Computed values

Crystal  Symmetry  Functional  Reflectance (λ = 450 nm) [%]  Reflectance (λ = 550 nm) [%]  Reflectance (λ = 633 nm) [%]  Reflectance (λ = 650 nm) [%]
Ti3MnIr2  P4/mmm, No. 123  DFT (r2SCAN)  55  57  57  57